DFT results

According to HSE06, an N vacancy near the interface of amorphous Al2O3 on amorphous Si3N4 (3.1 Å into the amorphous Si3N4 from interface 2, at a site bonded to 3 Si) (remark: one site in one model; a metastable level; the glass itself may hold the carrier; the carrier is trapped on other atoms nearby; this method missed its lab check; includes rebonding) has a vertical CTL (+3 → +2) referenced to the VBM of a-Si3N4 of 2.81 eV, an ionic relaxation energy in charge state +2 after a vertical transition from charge state +3 of 2.40 eV and a mass-weighted structural difference between the equilibrium geometries in charge states +3 and +2 of 7.4 amu^½ Å.